Crystal	Case	Method	Result
an isolated pair of neutral Tc and La atoms	lowest electronic state found, spin-unrestricted	scalar-relativistic r2SCAN	expectation value of S² (1.4 Å apart) 0.00; expectation value of S² (1.5 Å apart) 0.00; expectation value of S² (1.6 Å apart) 0.00; expectation value of S² (1.8 Å apart) 0.00; expectation value of S² (2 Å apart) 2.02
isolated neutral Cu–Rh atom pair	lowest electronic state found, spin-unrestricted	scalar-relativistic r2SCAN	expectation value of S² (2.2 Å apart) 2.03
isolated neutral Ge–Ba atom pair	lowest electronic state found, spin-unrestricted	scalar-relativistic r2SCAN	expectation value of S² (0.3 Å apart) 0.00; expectation value of S² (0.35 Å apart) 0.00; expectation value of S² (0.4 Å apart) 2.00; expectation value of S² (0.45 Å apart) 1.00; expectation value of S² (0.5 Å apart) 2.01; expectation value of S² (0.6 Å apart) 12
isolated neutral Hf–W atom pair	lowest electronic state found, spin-unrestricted	scalar-relativistic r2SCAN	expectation value of S² (0.4 Å apart) 2.01; expectation value of S² (0.45 Å apart) 2.01; expectation value of S² (0.5 Å apart) 1.01; expectation value of S² (0.6 Å apart) 0.00; expectation value of S² (0.7 Å apart) 0.00; expectation value of S² (0.8 Å apart) 0.00
isolated neutral Re–Au atom pair	lowest electronic state found, spin-unrestricted	scalar-relativistic r2SCAN	expectation value of S² (1.6 Å apart) 6.02; expectation value of S² (1.8 Å apart) 6.08; expectation value of S² (2 Å apart) 12.04; expectation value of S² (2.2 Å apart) 12.04; expectation value of S² (2.4 Å apart) 12.03
an isolated pair of neutral Kr and Pb atoms	lowest electronic state found, spin-unrestricted	scalar-relativistic r2SCAN	expectation value of S² (1.4 Å apart) 2.01; expectation value of S² (1.5 Å apart) 2.01; expectation value of S² (1.6 Å apart) 2.01; expectation value of S² (1.8 Å apart) 2.01; expectation value of S² (2 Å apart) 2.01; expectation value of S² (2.2 Å apart) 2.01
isolated neutral Al–Ar atom pair	lowest electronic state found, spin-unrestricted	scalar-relativistic r2SCAN	expectation value of S² (0.9 Å apart) 0.83; expectation value of S² (1 Å apart) 0.79; expectation value of S² (1.1 Å apart) 0.78; expectation value of S² (1.2 Å apart) 0.77; expectation value of S² (1.3 Å apart) 0.77; expectation value of S² (1.4 Å apart) 0.77
isolated neutral N–Ga atom pair	lowest electronic state found, spin-unrestricted	scalar-relativistic r2SCAN	expectation value of S² (1.5 Å apart) 2.01; expectation value of S² (1.6 Å apart) 2.02
isolated neutral K–Ag atom pair	lowest electronic state found, spin-unrestricted	scalar-relativistic r2SCAN	expectation value of S² (0.6 Å apart) 2.00; expectation value of S² (0.7 Å apart) 0.00; expectation value of S² (0.8 Å apart) 0.00; expectation value of S² (0.9 Å apart) 0.00; expectation value of S² (1 Å apart) 0.00; expectation value of S² (1.1 Å apart) 0.00
isolated neutral N–Fe atom pair	lowest electronic state found, spin-unrestricted	scalar-relativistic r2SCAN	expectation value of S² (0.125 Å apart) 3.75; expectation value of S² (0.15 Å apart) 3.75; expectation value of S² (0.2 Å apart) 0.78; expectation value of S² (0.25 Å apart) 0.78; expectation value of S² (0.3 Å apart) 0.78; expectation value of S² (0.35 Å apart) 3.75
isolated neutral H–Ne atom pair	lowest electronic state found, spin-unrestricted	scalar-relativistic r2SCAN	expectation value of S² (0.6 Å apart) 0.75; expectation value of S² (0.7 Å apart) 0.75; expectation value of S² (0.8 Å apart) 0.75; expectation value of S² (0.9 Å apart) 0.75; expectation value of S² (1 Å apart) 0.75; expectation value of S² (1.1 Å apart) 0.75
an isolated pair of neutral V and Sb atoms	lowest electronic state found, spin-unrestricted	scalar-relativistic r2SCAN	expectation value of S² (0.25 Å apart) 2.00; expectation value of S² (0.3 Å apart) 2.38; expectation value of S² (0.35 Å apart) 0.00; expectation value of S² (0.4 Å apart) 0.35; expectation value of S² (0.45 Å apart) 2.02; expectation value of S² (0.5 Å apart) 0.00
an isolated pair of neutral Be and Pd atoms	lowest electronic state found, spin-unrestricted	scalar-relativistic r2SCAN	expectation value of S² (0.4 Å apart) 0.00; expectation value of S² (0.45 Å apart) 0.00; expectation value of S² (0.5 Å apart) 0.00; expectation value of S² (0.6 Å apart) 0.00; expectation value of S² (0.7 Å apart) 0.00; expectation value of S² (0.8 Å apart) 0.00
an isolated pair of neutral Ne and Mg atoms	lowest electronic state found, spin-unrestricted	scalar-relativistic r2SCAN	expectation value of S² (0.35 Å apart) 2.03; expectation value of S² (0.4 Å apart) 2.03; expectation value of S² (0.45 Å apart) 2.03; expectation value of S² (0.5 Å apart) 2.03; expectation value of S² (0.6 Å apart) 2.02; expectation value of S² (0.7 Å apart) 2.02
isolated neutral C–As atom pair	lowest electronic state found, spin-unrestricted	scalar-relativistic r2SCAN	expectation value of S² (1.5 Å apart) 0.78
isolated neutral K–Rh atom pair	lowest electronic state found, spin-unrestricted	scalar-relativistic r2SCAN	expectation value of S² (0.25 Å apart) 2.01; expectation value of S² (0.3 Å apart) 2.01; expectation value of S² (0.35 Å apart) 6.01; expectation value of S² (0.4 Å apart) 2.01; expectation value of S² (0.45 Å apart) 0.00; expectation value of S² (0.5 Å apart) 0.00
isolated neutral Mo–Ag atom pair	lowest electronic state found, spin-unrestricted	scalar-relativistic r2SCAN	expectation value of S² (0.3 Å apart) 3.77; expectation value of S² (0.35 Å apart) 3.76; expectation value of S² (0.4 Å apart) 0.81; expectation value of S² (0.45 Å apart) 3.89; expectation value of S² (0.5 Å apart) 8.78; expectation value of S² (0.6 Å apart) 3.81
isolated neutral Tc–Ba atom pair	lowest electronic state found, spin-unrestricted	scalar-relativistic r2SCAN	expectation value of S² (1.4 Å apart) 0.75; expectation value of S² (1.5 Å apart) 0.75; expectation value of S² (1.6 Å apart) 0.75; expectation value of S² (1.8 Å apart) 0.76; expectation value of S² (2 Å apart) 0.76; expectation value of S² (2.2 Å apart) 3.90
isolated neutral Cr–Sn atom pair	lowest electronic state found, spin-unrestricted	scalar-relativistic r2SCAN	expectation value of S² (2.2 Å apart) 7.28; expectation value of S² (2.4 Å apart) 6.92
isolated neutral Zr–Os atom pair	lowest electronic state found, spin-unrestricted	scalar-relativistic r2SCAN	expectation value of S² (1.4 Å apart) 0.13; expectation value of S² (1.5 Å apart) 0.09; expectation value of S² (1.6 Å apart) 0.00; expectation value of S² (1.8 Å apart) 0.00; expectation value of S² (2 Å apart) 0.00
an isolated pair of neutral Pt and Pb atoms	lowest electronic state found, spin-unrestricted	scalar-relativistic r2SCAN	expectation value of S² (1.6 Å apart) 0.00; expectation value of S² (1.8 Å apart) 0.00; expectation value of S² (2 Å apart) 0.00; expectation value of S² (2.2 Å apart) 0.00
isolated neutral He–Se atom pair	lowest electronic state found, spin-unrestricted	scalar-relativistic r2SCAN	expectation value of S² (0.07 Å apart) 0.00; expectation value of S² (0.1 Å apart) 0.00; expectation value of S² (0.125 Å apart) 0.00; expectation value of S² (0.15 Å apart) 0.00; expectation value of S² (0.2 Å apart) 0.00; expectation value of S² (0.25 Å apart) 0.00
isolated neutral Sn–Os atom pair	lowest electronic state found, spin-unrestricted	scalar-relativistic r2SCAN	expectation value of S² (0.4 Å apart) 2.01; expectation value of S² (0.45 Å apart) 1.16; expectation value of S² (0.5 Å apart) 3.01; expectation value of S² (0.6 Å apart) 0.00; expectation value of S² (0.7 Å apart) 0.00; expectation value of S² (0.8 Å apart) 0.00
isolated neutral Mo–Cd atom pair	lowest electronic state found, spin-unrestricted	scalar-relativistic r2SCAN	expectation value of S² (0.8 Å apart) 2.03; expectation value of S² (0.9 Å apart) 2.03; expectation value of S² (1 Å apart) 2.02; expectation value of S² (1.1 Å apart) 2.02; expectation value of S² (1.2 Å apart) 2.01; expectation value of S² (1.3 Å apart) 2.01
isolated neutral H–Sn atom pair	lowest electronic state found, spin-unrestricted	scalar-relativistic r2SCAN	expectation value of S² (0.25 Å apart) 3.75; expectation value of S² (0.3 Å apart) 3.75; expectation value of S² (0.35 Å apart) 3.75; expectation value of S² (0.4 Å apart) 3.75; expectation value of S² (0.45 Å apart) 3.75; expectation value of S² (0.5 Å apart) 3.75
isolated neutral F–Cu atom pair	lowest electronic state found, spin-unrestricted	scalar-relativistic r2SCAN	expectation value of S² (0.45 Å apart) 0.00; expectation value of S² (0.5 Å apart) 0.00; expectation value of S² (0.6 Å apart) 0.00; expectation value of S² (0.7 Å apart) 0.00; expectation value of S² (0.8 Å apart) 0.00; expectation value of S² (0.9 Å apart) 0.00
an isolated pair of neutral V and Kr atoms	lowest electronic state found, spin-unrestricted	scalar-relativistic r2SCAN	expectation value of S² (2 Å apart) 8.75; expectation value of S² (2.2 Å apart) 8.75; expectation value of S² (2.4 Å apart) 8.75; expectation value of S² (2.6 Å apart) 8.75; expectation value of S² (2.8 Å apart) 8.75; expectation value of S² (3 Å apart) 8.75
isolated neutral P–Zr atom pair	lowest electronic state found, spin-unrestricted	scalar-relativistic r2SCAN	expectation value of S² (1.8 Å apart) 0.75; expectation value of S² (2 Å apart) 0.76
isolated neutral Ar–Bi atom pair	lowest electronic state found, spin-unrestricted	scalar-relativistic r2SCAN	expectation value of S² (1.3 Å apart) 0.76; expectation value of S² (1.4 Å apart) 0.76; expectation value of S² (1.5 Å apart) 0.76; expectation value of S² (1.6 Å apart) 0.76; expectation value of S² (1.8 Å apart) 0.75; expectation value of S² (2 Å apart) 0.75
isolated neutral Y–Sb atom pair	lowest electronic state found, spin-unrestricted	scalar-relativistic r2SCAN	expectation value of S² (0.7 Å apart) 2.00; expectation value of S² (0.8 Å apart) 2.00; expectation value of S² (0.9 Å apart) 2.00; expectation value of S² (1 Å apart) 2.01; expectation value of S² (1.1 Å apart) 2.01; expectation value of S² (1.2 Å apart) 2.01
isolated neutral Li–Pd atom pair	lowest electronic state found, spin-unrestricted	scalar-relativistic r2SCAN	expectation value of S² (0.8 Å apart) 0.75; expectation value of S² (0.9 Å apart) 0.75; expectation value of S² (1 Å apart) 0.75; expectation value of S² (1.1 Å apart) 0.75; expectation value of S² (1.2 Å apart) 0.75; expectation value of S² (1.3 Å apart) 0.75
isolated neutral Fe–Pd atom pair	lowest electronic state found, spin-unrestricted	scalar-relativistic r2SCAN	expectation value of S² (1.3 Å apart) 2.02; expectation value of S² (1.4 Å apart) 6.02; expectation value of S² (1.5 Å apart) 6.03; expectation value of S² (1.6 Å apart) 6.04; expectation value of S² (1.8 Å apart) 6.05; expectation value of S² (2 Å apart) 6.08